First-principles data

Within HSE06 hybrid DFT, a La substitutional on Hf in monoclinic hafnium oxide (charge 0, spin 1/2, about C1 symmetry, nucleus: Hf with 7 O at 2.02 to 2.46 Å, 2.04 Å from the atom with the most spin) (remark: the isotropic part lacks core polarization) is found to have a principal ¹⁷⁷Hf hyperfine value (smallest in size) of -21.2 MHz, a principal ¹⁷⁷Hf hyperfine value (middle in size) of -22.1 MHz and a principal ¹⁷⁷Hf hyperfine value (largest in size) of -24.6 MHz.